{"formula": "claudetite (As2O3)", "sg": "P21/c", "case": "sheet, 1 layer", "xc": "PBE+D3(BJ)", "electron affinity [eV]": 1.87}